Computed values

When the (10-10) surface plane of TiP-type HfAs is calculated with r²SCAN, the E_surf is 1.20 J/m2. When the (001) surface plane of SrZnBi2 (Cmcm, No. 63) is calculated with r²SCAN+rVV10, the E_surf is 0.40 J/m2. We ran r²SCAN on the (100) surface plane of double perovskite La2ZnRhO6 and found that its E_surf is 1.36 J/m2. We ran r²SCAN+U on the (111) surface plane of Na2CuFeO4 (P2/m, No. 10) and found that its E_surf is 0.69 J/m2. We ran r²SCAN+D4 on the (10-14) surface of Sb4TeSe2 (R-3m) (remark: perhaps lowered by a distortion) and found that its E_surf is 0.42 J/m2. When the (11-21) surface plane of TbPdAl (P-62m, No. 189) is calculated with r²SCAN, the E_surf is 1.30 J/m2. We ran r²SCAN on the (-112) surface plane of Sc2Zr5O13 (P1, No. 1) and found that its E_surf is 1.08 J/m2. When the (103) surface of TmRuPO (P4/nmm) is calculated with r²SCAN, the E_surf is 1.46 J/m2. When the (201) surface of perovskite YTiO3 (Pnma) is calculated with r²SCAN (remark: may be polar), the E_surf is 1.53 J/m2. We ran r²SCAN on the (100) surface plane of Zr6Ru7Al16 (Fm-3m, No. 225) and found that its E_surf is 2.04 J/m2. We ran r²SCAN on the (011) surface plane of Li5YS4 (Immm, No. 71) (remark: may be polar) and found that its E_surf is 0.62 J/m2. When the (110) surface plane of AlTi2O5 (Cmcm, No. 63) is calculated with r²SCAN, the E_surf is 0.92 J/m2. We ran r²SCAN on the (40-3) surface of CaMg3GeN4 (Cm) (remark: may be polar) and found that its E_surf is 1.61 J/m2. When the (001) surface plane of AgCuGa2Te2S2 (C2, No. 5) is calculated with r²SCAN+rVV10, the E_surf is 0.79 J/m2. When the (102) surface of Al2SbP (I-42d) is calculated with r²SCAN, the E_surf is 0.79 J/m2. When the (10-11) surface of Hf3AlC2 MAX phase (P63/mmc) is calculated with r²SCAN+rVV10, the E_surf is 2.54 J/m2. We ran r²SCAN+rVV10 on the (33-1) surface plane of Zn3SeS2 (Cc, No. 9) and found that its E_surf is 0.64 J/m2. When the (211) surface of Ra2Ge (Fm-3m) is calculated with r²SCAN, the E_surf is 0.46 J/m2. We ran r²SCAN on the (105) surface plane of Pb3Cu6ZnFe2S12 (I-4, No. 82) and found that its E_surf is 0.35 J/m2. We ran r²SCAN on the (112) surface plane of MnCoAs (Pnma, No. 62) and found that its E_surf is 1.19 J/m2. We ran r²SCAN on the (112) surface plane of Ti5N2 (C2/c, No. 15) and found that its E_surf is 2.27 J/m2. We ran r²SCAN on the (11-20) surface plane of CdAl10O16 (R3m, No. 160) and found that its E_surf is 1.82 J/m2. We ran r²SCAN+rVV10 on the (001) surface plane of In3AsS3 (Cm, No. 8) (remark: perhaps lowered by a distortion) and found that its E_surf is 0.61 J/m2. When the (20-21) surface plane of MoRu7 (P-6m2, No. 187) is calculated with r²SCAN, the E_surf is 3.13 J/m2. When the (121) surface plane of Sc3BO6 (Pnma, No. 62) is calculated with r²SCAN, the E_surf is 1.44 J/m2. We ran r²SCAN+rVV10 on the (010) surface plane of Rb4P2Se9 (C2/c, No. 15) and found that its E_surf is 0.22 J/m2. When the (001) surface plane of Sc2RhAl (P4/mmm, No. 123) is calculated with r²SCAN, the E_surf is 1.53 J/m2. We ran r²SCAN on the (101) surface of MnAl2O4 (Imma) and found that its E_surf is 1.43 J/m2. When the (11-22) surface plane of KZnAs (P6_3/mmc, No. 194) is calculated with r²SCAN+rVV10, the E_surf is 0.65 J/m2. We ran r²SCAN on the (100) surface plane of ordered CuIn0.5Al0.5S2 (I-4, No. 82) and found that its E_surf is 1.08 J/m2. We ran GGA-PBEsol on the (0001) surface plane of Sc2CoCuSn2 (P3m1, No. 156) (ISPIN = 1) and found that its E_surf is 1.27 J/m2. When the (10-12) surface plane of Si2Te3 (P-31m, No. 162) is calculated with r²SCAN+rVV10, the E_surf is 0.29 J/m2.